{"formula": "alpha-aluminium oxide", "sg": "R-3c", "case": "Ge_{Al}–Ca_{Al} complex, charge -1, spin 1/2, about C3 symmetry, nucleus: Al with 6 O at 1.85 to 2.00 Å, 3.54 Å from the atom with the most spin, mean of 3 alike", "xc": "DD-PBE0 on HSE06 geometries", "remark": "this charge is never the stable one; the isotropic part lacks core polarization", "²⁷Al isotropic hyperfine coupling constant [MHz]": 3.15, "b(²⁷Al) = (A_∥ − A_iso)/2 [MHz]": 0.71}
{"formula": "wurtzite aluminium nitride", "sg": "P63mc", "case": "O_{N}–Mg_{Al} complex, charge +1, spin 1/2, about Cs symmetry, nucleus: Al with 4 N at 1.87 to 1.91 Å, 1.91 Å from the atom with the most spin, mean of 2 alike", "xc": "HSE", "remark": "the isotropic part lacks core polarization", "²⁷Al isotropic hyperfine coupling constant [MHz]": -25.7, "b(²⁷Al) = (A_∥ − A_iso)/2 [MHz]": 0.94}